compound	case	functional	remark	⁷¹Ga quadrupole coupling constant (C_Q) [MHz]
a-InGaZnO4	Ga atom (bonded to 5 O; 2.52 Å from the defect) at interstitial H (charge +1; as a hydroxyl; nearest metals Zn at 2.5 Å, Ga at 2.5 Å, In at 2.6 Å, In at 3.4 Å and In at 3.4 Å)	LAK on r²SCAN geometries	such values missed their lab check; a learned potential made the glass	-6.4